Calculations on Ba2Zr3S8 (C2/m) with r2SCAN+rVV10 shifted to the HSE06 gap yield a refractive index for 589 nm light polarised at an angle of 8° to the a-axis of 2.59, a n (λ = 589 nm, E nearly ⊥ ab) of 2.74 and a RI at 589 nm (along b) of 2.80.

Calculations on FeMnBaF7 (C2/c) with r2SCAN+U shifted to the HSE06 gap yield a refractive index for 589 nm light polarised at an angle of 29° to the a-axis of 1.60, a refractive index at 28° from [001] at a wavelength of 589 nm of 1.64 and a RI at 589 nm (along b) of 1.65.

With r2SCAN+rVV10 shifted to the HSE06 gap, we obtain for Bi2RbCs5 (P-6m2) a refractive index at 589 nm (E ⊥ c) of 2.68 and a RI at 589 nm (along c) of 2.88.

Calculations on defect stannite zinc indium selenide (I-42m) with r2SCAN+rVV10 shifted to the HSE06 gap yield a refractive index at 589 nm (E ⊥ c) of 2.86 and a RI at 589 nm (along c) of 3.00.

With r2SCAN shifted to the HSE06 gap, we obtain for Sn2CaSrO6 (Pmn21) a refractive index along the a axis at 589 nm of 1.96, a RI at 589 nm (along b) of 1.96 and a RI at 589 nm (along c) of 1.97.

With r2SCAN+U shifted to the HSE06 gap, we obtain for CoSr2O4 (P21/c) a refractive index at 3° from [001] at a wavelength of 589 nm of 2.08, a refractive index at 589 nm nearly normal to the bc plane of 2.16 and a refractive index at 589 nm in a direction 10° from the b axis of 2.17.

Calculations on Mn2MgPbCl8 (P2/m) with r2SCAN+U+rVV10 shifted to the HSE06 gap yield a refractive index for 589 nm light polarised at an angle of 34° to the a-axis of 1.91, a refractive index at 33° from [001] at a wavelength of 589 nm of 1.93 and a RI at 589 nm (along b) of 1.96.

Calculations on FePoBr6 (P-1) with r2SCAN+U+rVV10 shifted to the HSE06 gap yield a refractive index for 589 nm light polarised at an angle of 4° to the a-axis of 2.40, a n(589 nm, E nearly ⊥ ac) of 2.41 and a n (λ = 589 nm, E nearly ⊥ ab) of 2.58.

With r2SCAN shifted to the HSE06 gap with spin–orbit coupling, we obtain for BiLiI4 (P2/m) a refractive index at 45° from [001] at a wavelength of 589 nm of 3.00, a refractive index for 589 nm light polarised at an angle of 26° to the a-axis of 3.36 and a RI at 589 nm (along b) of 3.36.

With r2SCAN+rVV10 shifted to the HSE06 gap, we obtain for Rb2HgPaCl6 (R3) a refractive index at 589 nm (E ⊥ c) of 1.61 and a RI at 589 nm (along c) of 1.62.

With r2SCAN shifted to the HSE06 gap, we obtain for BaGa2B2O7 (Cmcm) a refractive index along the a axis at 589 nm of 1.74, a RI at 589 nm (along b) of 1.75 and a RI at 589 nm (along c) of 1.68.

Calculations on BaCs2I2Cl2 (I4/mmm) with r2SCAN shifted to the HSE06 gap with spin–orbit coupling yield a refractive index at 589 nm (E ⊥ c) of 1.71 and a RI at 589 nm (along c) of 1.76.

Calculations on LiAg2PuO4 (P2/m) with r2SCAN shifted to the HSE06 gap yield a refractive index at 23° from [001] at a wavelength of 589 nm of 2.23, a RI at 589 nm (along b) of 2.36 and a refractive index for 589 nm light polarised at an angle of 41° to the a-axis of 2.53.

Calculations on C12H24Ba2Cl2N4NiO18 (P-1) with r2SCAN+U+rVV10 shifted to the HSE06 gap yield a refractive index at 589 nm in a direction 31° from the b axis of 1.55, a refractive index for 589 nm light polarised at an angle of 43° to the a-axis of 1.71 and a refractive index at 17° from [001] at a wavelength of 589 nm of 1.77.

Calculations on Li3Fr2Br5 (C2/m) with r2SCAN+rVV10 shifted to the HSE06 gap yield a refractive index at 4° from [001] at a wavelength of 589 nm of 1.75, a RI at 589 nm (along b) of 1.75 and a refractive index at 589 nm nearly normal to the bc plane of 1.77.

Calculations on C48H20Cl4 (P-1) with r2SCAN+rVV10 shifted to the HSE06 gap yield a refractive index for 589 nm light polarised at an angle of 3° to the a-axis of 1.73, a refractive index at 589 nm in a direction 9° from the b axis of 2.84 and a n(589 nm, E ⊥ ab) of 2.88.

Calculations on γ-barium metaphosphate with r2SCAN shifted to the HSE06 gap yield a refractive index at 589 nm nearly normal to the bc plane of 1.63, a refractive index at 5° from [001] at a wavelength of 589 nm of 1.64 and a RI at 589 nm (along b) of 1.65. In the lab, BaP2O6 (amorphous) shows a refractive index of 1.5899 (at 546.06 nm, melt-quenched glass).

With r2SCAN+rVV10 shifted to the HSE06 gap, we obtain for ThRb2Cl8 (C2/m) a RI at 589 nm (along b) of 1.62, a refractive index for 589 nm light polarised at an angle of 15° to the a-axis of 1.64 and a refractive index at 38° from [001] at a wavelength of 589 nm of 1.91.

Calculations on USm2Ca3P6 (C2/m) with r2SCAN shifted to the HSE06 gap yield a n (λ = 589 nm, E nearly ⊥ ab) of 3.52, a RI at 589 nm (along b) of 4.06 and a refractive index for 589 nm light polarised at an angle of 8° to the a-axis of 4.38.

With r2SCAN+U shifted to the HSE06 gap, we obtain for UIn2TlI6 (R3) a refractive index at 589 nm (E ⊥ c) of 2.31 and a RI at 589 nm (along c) of 2.26.

Calculations on VIrP (Pnma) with r2SCAN shifted to the HSE06 gap yield a refractive index along the a axis at 589 nm of 4.55, a RI at 589 nm (along b) of 5.04 and a RI at 589 nm (along c) of 5.57.

Calculations on BaZn2B2O6 (P-1) with r2SCAN shifted to the HSE06 gap yield a refractive index at 44° from [001] at a wavelength of 589 nm of 1.65, a refractive index at 589 nm in a direction 32° from the b axis of 1.70 and a refractive index at 57° from [001] at a wavelength of 589 nm of 1.73.

With r2SCAN+rVV10 shifted to the HSE06 gap, we obtain for TmTl2RbI6 (R3) a refractive index at 589 nm (E ⊥ c) of 2.15 and a RI at 589 nm (along c) of 2.09.

With r2SCAN+rVV10 shifted to the HSE06 gap, we obtain for TcK2I2Br4 (C2/m) a refractive index at 15° from [001] at a wavelength of 589 nm of 2.40, a RI at 589 nm (along b) of 2.40 and a refractive index for 589 nm light polarised at an angle of 50° to the a-axis of 2.75.